SrCaZnP2 (Cmc21) by r2SCAN (remark: signs depend on the cell's orientation) -> piezoelectric strain coefficient (d15) 3.3 pC/N, piezoelectric strain coefficient (d24) 11.7 pC/N, piezoelectric strain coefficient (d31) 2.1 pC/N, piezoelectric strain coefficient (d32) 17.3 pC/N, piezoelectric strain coefficient (d33) -27.8 pC/N